Calculated properties

PET-OMat-S (machine-learned potential) predicts that Si5Ge3 [P-43m] has a mean atomic volume of 22 Å³ per atom.